First-principles data

triclinic CrCd8Hg3Te12(100) (P1, no. 1) by r2SCAN+rVV10 → specific surface energy 0.5 J m⁻²
tetragonal holmium oxide telluride(001) (I4/mmm, no. 139) by HSE06, as a correction to r2SCAN+rVV10 (remark: 4f levels left out) → E_vac − E_VBM (HSE06) 6.40 eV, HSE06 electron affinity of the most stable surface 4.77 eV
orthorhombic Zr23AgN12 (Pmm2, no. 25), spin polarisation off by r2SCAN → density 6.78 g/cm³, E_coh per atom 6.59 eV per atom, N(EF) 0.42 per eV per atom
tetragonal InCd2AgSe4 (I-42m, no. 121) by r2SCAN+rVV10 → E_form of the lowest-energy stoichiometric antisite pair 0.24 eV
Ti4AgC3 (P63/mmc), dilute P solute by r2SCAN → phosphorus heat of solution -1.27 eV, enthalpy of solution of P at saturation 1.77 eV, change in crystal volume on incorporating a single phosphorus impurity -3.3 Å3
AgIn2SbTe2 (I-4m2) by r2SCAN+rVV10 → net spin moment 0.0 μ_B/atom
rhombohedral Al31CuO48 (R3, no. 146) by HSE06 → computed energy band gap 3.1 eV
orthorhombic ErSmO3 (Pnma, no. 62) by r2SCAN+rVV10 (remark: 4f moments left out) → net spin moment 0.0 μ_B/atom
hexagonal Au2Pt3Ba(21-30) (P6/mmm, no. 191) by r2SCAN → specific surface energy 1.3 J m⁻²
tetragonal InMgAgSe3 (P-4, no. 81) by r2SCAN+rVV10 → shear modulus 14 GPa, elastic modulus (E) 38 GPa
Ho2PSe (Pmmn) by r2SCAN (remark: 4f moments left out) → net spin moment 0.0 μ_B/atom
orthorhombic RhSb(011) (Pnma, no. 62) by r2SCAN → E_vac − EF 4.7 eV
cubic Ir6Ca4O19(110) (I23, no. 197) by r2SCAN → specific surface energy 1.1 J m⁻²
orthorhombic OsLuTm(010) (Pnma, no. 62) by r2SCAN → specific surface energy 1.4 J m⁻²
hexagonal PtErAs (P63/mmc, no. 194) by r2SCAN → density 12.33 g/cm³, energy relative to competing phases 12 meV/atom, N(EF) 0.21 per eV per atom
cubic Sn7Rh3 (Im-3m, no. 229) by r2SCAN → density 9.04 g/cm³, energy relative to competing phases 26 meV/atom, E_coh per atom 4.21 eV per atom, N(EF) 0.38 per eV per atom
orthorhombic CuCsSe (Pmma, no. 51) by r2SCAN, without spin-orbit coupling, over all directions → conduction-band effective mass 0.37 m_e
orthorhombic AlV72Ge23N24 (Fmm2, no. 42) by r2SCAN → ΔEf -0.8 eV per atom
CuB4O7 (Cmcm) by r2SCAN+U+rVV10 → bulk modulus 234 GPa
monoclinic MoSnF5 (C2/c, no. 15) by r2SCAN+U → elongation of the equilibrium morphology 6.09, Wulff shape flatness 1.042, percentage area of the main crystallographic form in the equilibrium habit 92 %, average surface energy of the equilibrium crystal shape 0.14 J m⁻², E_form (5 nm NP) -2.583 eV per atom, Wulff shape sphericity Ψ 0.61
tetragonal ordered Mg0.4Cd0.6Te0.2S0.8 (I-4m2, no. 119), Cu dopant on a Mg site (Cu_Mg) by the study of a defect (r2SCAN+rVV10, against HSE06's band edges, with one trapped carrier's self-interaction removed) → E_f(defect) at EF = (EV + EC)/2 for the most favorable chemical potentials 0.18 eV, E_form (lowest-energy defect site, midgap EF, growth conditions favouring the defect) 0.18 eV
layered perovskite distrontium titanate by r2SCAN → computed lowest direct bandgap 2.59 eV
PbGe4O9 (C2) by HSE06 → computed lowest direct bandgap 5.40 eV, computed energy gap including spin-orbit interaction 4.91 eV
tetragonal NbNiLiO4(110) (P4322, no. 95) by r2SCAN → ionization potential 5.8 eV
tetragonal Cu3Cl4 (I-42m, no. 121) by r2SCAN → net spin moment 0.1 μ_B/atom
tetragonal nickel monoselenide (P42/m, no. 84) by r2SCAN+rVV10 → ΔEf -0.2 eV per atom [experiment: NiSe (phase not stated): formation enthalpy -14.1 kcal/mol, or -0.306 eV/atom (298 K)]
AlNb4C3 MAX phase by r2SCAN → density 6.95 g/cm³, energy relative to competing phases 10 meV/atom, E_coh per atom 7.17 eV per atom, N(EF) 0.28 per eV per atom [experiment: density 7.06 g/cm³ (theoretical density from lattice parameters)]
Al2GeTe (I-42d) by HSE06+D3 → cell volume per atom 26 Å³ per atom
Pt2Ge5 (C2/c) by r2SCAN → shear modulus 55 GPa, elastic modulus (E) 143 GPa
trigonal In2Ag3(01-11) (P-3m1, no. 164) by r2SCAN → specific surface energy 0.3 J m⁻²
triclinic Ti8Ga7AsF48 (P-1, no. 2) by r2SCAN+U (remark: the magnetic order is undecided) → net spin moment 0.1 μ_B/atom
orthorhombic AlZr4N2(130) (Cmcm, no. 63) by RPBE → E_ads of CO (RPBE) -2.265 eV